Simulation summary

Q: What does HSE06 on r2SCAN geometries give for an O atom (bonded to 1 In, 1 Ga and 1 Zn at 1.89 to 2.04 Å) in low-density a-InGaZnO4 model with ρ = 5.53 g·cm⁻³ (quenched sample no. 7, free of defects) (remark: such values missed their lab check; a learned potential made the glass)?
A: The quadrupole coupling C_Q of ¹⁷O is 4.52 MHz.

Q: What does PBE0-D3(BJ) give for gaseous SiCpH3?
A: The shortest Si-C distance (centre to ligand) is 1.904 Å, the longest Si-C distance (centre to ligand) is 3.490 Å, the Si-H distance (centre to ligand) is 1.487 Å, the intrinsic atomic orbital charge on the central Si is 0.66 e and the Bader charge on the central Si is 2.70 e.

Q: What does r²SCAN give for an O atom (bonded to 3 Ga; 3.89 Å from the defect) at interstitial H (charge -1; as a hydroxyl; nearest metals Ga at 2.2 Å, Ga at 2.7 Å, Ga at 3.0 Å, Ga at 3.2 Å and Ga at 3.3 Å) in a-Ga2O3 (remark: not checked against measurements; a learned potential made the glass; metals trap two of the electrons, and in HSE06 such forms are almost never as stable as charge +1; includes a lasting rearrangement of the glass; without the cell's charged background, about 0.2 eV higher per unit of positive charge; with the core hole its sign may differ)?
A: The initial-state O 1s binding-energy shift (relative to its element's mean in the defect-free film) is 0.02 eV and the initial-state O 1s binding-energy shift (relative to the same atom without the defect) is -0.05 eV.

Task: estimate the r2SCAN on HSE06 geometries result for a native Ge interstitial (Ge_i) in zinc-blende Si0.5Ge0.5 (an ordered alloy, charge +1, spin 1/2, about Cs symmetry, nucleus: Si with 4 Ge at 2.40 to 2.41 Å, 4.58 Å from the atom with the most spin, mean of 2 alike) (remark: this charge is never the stable one; the isotropic part lacks core polarization).
Answer: isotropic ²⁹Si hyperfine coupling a -63.3 MHz and axial ²⁹Si hyperfine coupling b (A∥ = a + 2b) -2.48 MHz

Q: What does transition-state theory on PBE0-D3(BJ) on r2SCAN+rVV10 geometries give for one HF molecule in a-SiCN:H (21 at.% H, Si46N32C26H28) (remark: not checked against measurements; the glass is a bond-switching model; may hold only below about 10^-1 Pa; for the intact gas, which may also react with the glass; may be too low, as a cell with no path isn't counted; uncertain by an order of magnitude or more; a real film may be far more permeable; in some cells the gas reacts beyond the saddle, or one of the path's saddles is unconfirmed, so the barrier may be too low)?
A: The log10 of the permeability in mol/(m s Pa) (dilute gas, 25 °C, median over 3 cells) is -22.0.

Q: What does r2SCAN+rVV10 give for one HF molecule in amorphous SiOCN with 11% H (modelled as Si40O40N18C10H14) (at one cell's bottleneck, centred 2.55 Å from the nearest atom of the undisturbed glass, closest contact H to O 2.33 Å, at the transition state) (remark: the glass is a bond-switching model; for the intact gas, which may also react with the glass)?
A: The harmonic wavenumber of the guest with the glass held still (highest mode) is 3930 cm-1, the harmonic wavenumber of the guest with the glass held still (2nd highest mode) is 360 cm-1, the harmonic wavenumber of the guest with the glass held still (3rd highest mode) is 110 cm-1, the harmonic wavenumber of the guest with the glass held still (4th highest mode) is 70 cm-1 and the harmonic wavenumber of the guest with the glass held still (5th highest mode) is 60 cm-1.

Q: What does GGA-PBEsol give for Al0.75Sc0.25N (wurtzite), Y content 16.7% of cation sites ((0001)-oriented film at -1% biaxial strain, single Al28Sc12Y8N48 special quasirandom structure, monodomain) (remark: not checked against measurements)?
A: The piezoelectric constant e33 is 2.42 C/m², the piezoelectric constant e31 is -0.79 C/m², the piezoelectric constant e15 is -0.38 C/m² and the piezoelectric constant e31,f of a clamped film is -2.45 C/m².

Task: estimate the LAK on r2SCAN geometries result for an O atom (of a hydroxyl; neighbours Ga at 1.91 Å (which has 5 O), Zn at 1.97 Å (3 O); H at 0.970 Å; 0.97 Å from the defect) at interstitial H (charge -1; as a hydroxyl; nearest metals Ga at 2.4 Å, Zn at 2.4 Å, Zn at 2.7 Å, Zn at 3.1 Å and Zn at 3.2 Å) in amorphous GaZnO_x (Ga/Zn = 1/1) (remark: such values missed their lab check; a learned potential made the glass; metals trap two of the electrons, and in HSE06 such forms are almost never as stable as charge +1; includes a lasting rearrangement of the glass; the sign means little, as η is near 1).
Answer: quadrupole coupling C_Q of ¹⁷O 6.83 MHz and field-gradient asymmetry η 0.99

Q: What does ωB97X-D3(BJ) give for gaseous AlFBr⁻ (singlet, anion of: bromofluoroaluminium)?
A: The Al-F distance is 1.719 Å, the Al-Br distance is 2.504 Å and the Br-Al-F angle is 98 degrees.

Q: What does GGA-PBEsol give for GaN in the flat-layer P6_3/mmc-type hexagonal structure (planarity imposed), 33.3% of cation sites occupied by Y (Ga32Y16N48 SQS supercell, one configuration, coherent with wurtzite (0001) at -2% biaxial strain) (remark: not checked against measurements)?
A: The energy relative to the wurtzite film is 379.7 meV per formula unit.

Q: What does transition-state theory on optB88-vdW//r2SCAN+rVV10 give for WCl5 adsorbed on a full inhibitor layer of acetylacetone (enol) (bound by Hacac → C5H7O2* + ½ H2; 3.4 per nm²), less one molecule per cell, on clean TiN(100) surface (slab cell with a surface area of 1.78 nm²) (remark: not checked against measurements; with estimated vibrations)?
A: The Arrhenius activation energy of molecular desorption (400 °C) is 2.48 eV, the log10 of the rate constant of molecular desorption in s⁻¹ (250 °C) is -4.3, the log10 of the rate constant of molecular desorption in s⁻¹ (400 °C) is 1.0 and the log10 of the rate constant of molecular desorption in s⁻¹ (550 °C) is 4.4.

Task: estimate the GGA-PBEsol result for substitutional vanadium in face-centered cubic Ir (remark: this method missed its lab check).
Answer: isotropic principal value of the elastic dipole (positive if it expands the crystal) -3.6 eV

Q: What does HSE06 (partly with r2SCAN force constants) + T-matrix and Boltzmann transport give for a W atom occupying a Si lattice site (W_Si) in 4H-SiC (1×10²⁰ cm⁻³ neutral defects on silicon k sites in 4H, 2 unpaired spins each, averaged over crystal directions) (remark: the same calculation in r2SCAN missed its lab check; leaves out scattering by the defect's spin or reorientation; from a small supercell, whose images affect the defect strongly)?
A: The lattice thermal conductivity at 300 K (free paths limited by boundaries to 20 nm) is 26.5 W/(m K), the lattice thermal conductivity at 300 K (free paths limited by boundaries to 100 nm) is 57.3 W/(m K) and the lattice thermal conductivity at 300 K (free paths limited by boundaries to 1000 nm) is 88.0 W/(m K).

Task: estimate the DD-PBE0 + transition-state theory with r2SCAN prefactors result for hydrogen interstitial (H_i) in a-In-Ga-Zn-O with In:Ga:Zn = 1:1:2 (162-atom cell, configuration 2) (remark: a learned potential made the glass; the activation energy is too high, to judge by measurements).
Answer: log10 of the defect's diffusivity in cm²/s (at 100 °C, Fermi level at the conduction band minimum, with trapping at charge -1) -23.6, log10 of the defect's diffusivity in cm²/s (at 200 °C, Fermi level at the conduction band minimum, with trapping at charge -1) -18.9, log10 of the defect's diffusivity in cm²/s (at 300 °C, Fermi level at the conduction band minimum, with trapping at charge -1) -15.7 and log10 of the defect's diffusivity in cm²/s (at 400 °C, Fermi level at the conduction band minimum, with trapping at charge -1) -13.5

Q: What does transition-state theory on HSE06-D3(BJ)//r2SCAN+rVV10 with a ωB97M-V cluster correction give for the etch step (*O)(*Si)(*SiCl)SiCl + HCl(g) → (*Si)(*SiCl)SiCl2···*OH (HCl adding across the Si-O back bond; O inserted in one of its back bonds) on Si(100)-(2×1), with one Cl on each dimer atom (1.18 nm² cell) (remark: r2SCAN+rVV10 missed its lab check on barriers)?
A: The log10 of the rate of crossing the barrier in s⁻¹ (from the gas at 1 Torr, per free site, 25 °C) is -18.9, the log10 of the rate of crossing the barrier in s⁻¹ (from the gas at 1 Torr, per free site, 250 °C) is -9.7, the log10 of the rate of crossing the barrier in s⁻¹ (from the gas at 1 Torr, per free site, 600 °C) is -4.7 and the log10 of the rate constant of crossing the barrier in s⁻¹ (from the adsorbed state, 25 °C) is -12.4.

Q: What does B3LYP-D4/C-PCM with no outer waters give for [Ga(CH5N)(H2O)5]³⁺(aq) (octahedral, singlet, ligand bound by 1 amine N; ligand, in any protonation state: methylamine)?
A: The bond length from Ga to the ligand's amine N is 2.013 Å, the shortest bond length from Ga to water is 2.009 Å and the longest bond length from Ga to water is 2.032 Å.